Simulation summary

Ti-Hf-In compound Ti₁₂HfIn₃ in Imm2 by DFT-PBEsol -> volume 17.6 Å³ per atom
La2SnO, (001) film, about 9 Å thick (on the ordered crystal's own axes), with Y for the outermost La by DFT (r2SCAN) (remark: doubtful) -> work function 3.75 eV
BiSbAs₂Se₂ in C2/m by HSE06+D3(BJ) -> calculated band gap 0.00 eV
Cs₂AgInCl₆ (cesium silver indium chloride) in I4/mmm, Te substituting for Cl, 1 in 18 by DFT (r2SCAN) -> net spin moment of the cell 1 μB, largest spin moment on one atom 0.539 μB
Y₂GaSi₂ (yttrium gallium silicide), slab model of the (100) surface, about 8 Å thick (on the ordered crystal's own axes), with Tb for the outermost Y by DFT-PBEsol -> density of states within about 0.2 eV of the Fermi level 1.976 states/eV per atom, spin polarisation near the Fermi level -67.66 %, largest spin moment on one atom 5.814 μB
Sr4Mg4GaSn3 in Pm by DFT (r2SCAN) -> energy of formation -0.59 eV per atom
CaGeN in P4/nmm, neutral Ge antisite on the Ca site, 24-atom cell, from the pure elements by hybrid DFT (HSE06) (remark: doubtful: it includes the strain energy of another functional's geometry) -> defect formation energy 4.03 eV
Zr-Mo-Rh compound Zr₂MoRh in Fm3̄m by DFT-PBEsol -> lowest optical phonon at the zone centre (negative if imaginary) 175.8 cm⁻¹